LaZr2Sn (Cmcm) / DFT-r2SCAN / electronic density of states near the Fermi level (within about 0.2 eV) 1.027 states/eV per atom
monoclinic Au4Ag intermetallic (C2/m), (110) facet, 10.3 Å film / DFT-PBEsol / electronic density of states near the Fermi level (within about 0.2 eV) 0.273 states/eV per atom
trigonal Nb2Ru intermetallic (P-3m1), (11-20) facet, 6.7 Å film / DFT-HSE06 (remark: doubtful) / electronic density of states near the Fermi level (within about 0.2 eV) 0.585 states/eV per atom
tetragonal Ag4Zn5 intermetallic (I4/mmm), (100) facet, 8.2 Å film / DFT-HSE06 / electronic density of states near the Fermi level (within about 0.2 eV) 0.261 states/eV per atom
cubic platinum digermanide (PtGe2) (Fm-3m) / DFT-r2SCAN / electronic density of states near the Fermi level (within about 0.2 eV) 0.372 states/eV per atom / mean Fermi speed 8.085 10⁵ m/s
tetragonal Rh3In intermetallic (I4/mmm), (100) facet, 3.9 Å film / HISS / electronic density of states near the Fermi level (within about 0.2 eV) 0.758 states/eV per atom
orthorhombic tin copper oxide Sn3CuO4 (Amm2), atomically thin sheet, 2 layers / DFT-HSE06 / electronic density of states near the Fermi level (within about 0.2 eV) 0.104 states/eV per atom
tetragonal manganese gallium germanide Mn2GaGe(110) slab (I4mm), 5.7 Å film / HSE03 / electronic density of states near the Fermi level (within about 0.2 eV) 0.317 states/eV per atom / DOS spin polarization near E_F 18.32 % / maximum site-projected spin moment 4.182 Bohr magnetons